[r2SCAN+SOC] Ga2AgAsSe2 in I-4m2, tetragonal, p-type transport (remark: The undoped crystal's own electrons and holes change the coefficient by 10 μV/K or more up to 10¹⁹ per cm³ at 600 K and up to 10¹⁹ at 900 K, and the second set's often at heavier doping and lower temperature too. Those values, of which some even have their sign reversed, hang on the gap, and on giving electrons and holes the same relaxation time. r2SCAN usually makes a gap too narrow. HSE06 gives these bands a gap of 0.84 eV): Seebeck coefficient at 300 K and a carrier concentration of 1e+18 cm⁻³ = 466 uV/K, Seebeck coefficient at 300 K and a carrier concentration of 1e+19 cm⁻³ = 291 uV/K, Seebeck coefficient at 300 K and a carrier concentration of 1e+20 cm⁻³ = 154 uV/K, Seebeck coefficient at 300 K and a carrier concentration of 1e+21 cm⁻³ = 60 uV/K